{"compound": "Nb2SiTe4", "space_group": "P2_1/c", "system": "temperature: 600, bands: hse06, carriers: electrons, doping: 19", "method": "r²SCAN's bands fitted to HSE06's (with spin-orbit coupling)", "band gap of the bands used, in HSE06 with spin-orbit coupling [eV]": 0.31}
{"compound": "RbNbSe3", "space_group": "P2_12_12_1", "system": "temperature: 600, bands: hse06, carriers: electrons, doping: 19", "method": "r²SCAN's bands fitted to HSE06's (with spin-orbit coupling)", "band gap of the bands used, in HSE06 with spin-orbit coupling [eV]": 0.93}
{"compound": "BaAc2ZnTe5", "space_group": "I4/mcm", "system": "temperature: 900, bands: hse06, carriers: electrons, doping: 19", "method": "r²SCAN's bands fitted to HSE06's (with spin-orbit coupling)", "band gap of the bands used, in HSE06 with spin-orbit coupling [eV]": 1.13}
{"compound": "BiInGe2Te6", "space_group": "R3", "system": "temperature: 900, bands: hse06, carriers: electrons, doping: 19", "method": "r²SCAN's bands fitted to HSE06's (with spin-orbit coupling)", "band gap of the bands used, in HSE06 with spin-orbit coupling [eV]": 1.03}